{"compound": "bare Al(111) slab", "system": "O atom (bonded to Ru, and to Al of the surface; one of 3 alike) of intact adsorbed RuO4, coverage = 0.91/nm2", "method": "r²SCAN+rVV10", "remark": "at best metastable, as a reacted form is lower", "bond distance R(O–Ru) [angstrom]": 1.87, "O–Al bond length to the surface [angstrom]": 1.74, "vertical distance above the highest heavy atom of the adsorbate-free surface [angstrom]": 2.0}